formula & symmetry & system & theory & shortest Se–Al bond length, q = +1 [Å] & off-center displacement of Se (charge state +1) [Å] \\
\hline
tetragonal AlInP$_2$ & P$\bar{4}$m2 & selenium on the phosphorus site (SeP) & DFT-HSE06 & 2.53 & 0.01 \\